DFT results

Task: estimate the MS-B86bl result for Co2W (Cmcm).
Answer: density of states within about 0.2 eV of the Fermi energy 0.999 states/eV per atom

Task: estimate the PBEsol result for CaSc2Pd3 (P4/mmm).
Answer: density of states within about 0.2 eV of the Fermi energy 0.601 states/eV per atom, VRH shear modulus G 30.46 GPa, Young's modulus E in the Hill approximation 82.13 GPa, elastic tensor component C11 118.1 GPa, elastic tensor component C12 84.38 GPa and elastic tensor component C13 68.63 GPa

Q: What does rev-vdW-DF2 give for Ti4C3 (I4/mmm)?
A: The density of states within about 0.2 eV of the Fermi energy is 0.380 states/eV per atom.

Task: estimate the r2SCAN result for Ca2LaSc (P4mm).
Answer: density of states within about 0.2 eV of the Fermi energy 1.080 states/eV per atom, Drude plasma energy ħω_p averaged over directions 1.742 eV, ħω_p,ab 1.773 eV, intraband plasma energy for polarisation parallel to the c axis 1.677 eV, ρ_0λ averaged over transport directions 42.64 10⁻¹⁶ Ω m² and in-plane ρλ product 41.10 10⁻¹⁶ Ω m²